Rb2MnCl6 (Fm-3m), spins up-up-down-down / PBEsol+U / highest spin magnetic moment among all atomic sites 3.529 Bohr magnetons / energy relative to the ferromagnetically initialized state -4.628 meV per Mn atom
Sr₃TiFe₂O₉ (P4/mmm), under uniaxial strain of +0.8% in the [110] direction / HSE / highest spin magnetic moment among all atomic sites 3.693 Bohr magnetons
MnAl₂TiO₆ (R3), -0.5% biaxial strain parallel to (0001) / HSE (remark: not the ground state) / highest spin magnetic moment among all atomic sites 4.301 Bohr magnetons / strain energy per atom 0.758 meV atom⁻¹ / mean in-plane normal stress in the tension-positive convention -2.582 GPa
V₂TeSe₆ (C2/m) / HSE / highest spin magnetic moment among all atomic sites 1.707 Bohr magnetons
cubic ZrCuF₆ / PBEsol+SOC / highest spin magnetic moment among all atomic sites 0.772 Bohr magnetons / largest single-atom μ_orb (magnitude) 0.120 Bohr magnetons
RbCrSe₂ (R-3m), moments aligned in the same direction / AM05 / highest spin magnetic moment among all atomic sites 2.933 Bohr magnetons
Ba₄CuO₅ (I4/m) / r²SCAN / highest spin magnetic moment among all atomic sites 0.581 Bohr magnetons
UO2Br (Cmcm), +2.4% uniaxial strain along [100], other dimensions held / HSE06+D3(BJ) / highest spin magnetic moment among all atomic sites 0.864 Bohr magnetons / strain energy per atom 14.04 meV atom⁻¹ / σ (uniaxial, tension positive) 9.058 GPa
FeWCl₇ (P1) / TPSSh / highest spin magnetic moment among all atomic sites 3.524 Bohr magnetons
CrSiO₃ (Pmma), spiral order, spins rotating in 120° steps / LDA (remark: doubtful: it relaxed to a cell whose proportions differ from the given one's by over 8%) / highest spin magnetic moment among all atomic sites 3.456 Bohr magnetons / ΔE relative to the FM-initialised state -108.5 meV per Cr atom
RbPrSe2 (R-3m), at 0.5 GPa / PBEsol+U+SOC / highest spin magnetic moment among all atomic sites 1.854 Bohr magnetons / largest single-atom μ_orb (magnitude) 2.275 Bohr magnetons
Rb₂MoOCl₅ (I4mm), (110) plane strained biaxially by +2%, remaining dimensions unchanged / LDA / highest spin magnetic moment among all atomic sites 0.765 Bohr magnetons